PBEsol ΔSCF on r2SCAN+rVV10 geometries gives a Hf atom (in Br3Hf; bonded to 3 Br, and to 3 O of the surface) of the adsorbed product of the step O-H* + HfBr4 → O-HfBr3* + HBr on OH-terminated m-HfO2(-111) (terminal OH: 2.3 nm⁻², bridging OH: 2.3 nm⁻²) (0.76 nm⁻² coverage) (remark: its lab check passed, but had no case like this; its calibration, in a metal, may not carry over; the product may have lower forms; less sure for a transition metal in a compound) a Hf 4f7/2 binding energy (referenced to the vacuum level of the adsorbate-free surface, calibrated to one measured line) of 21.43 eV.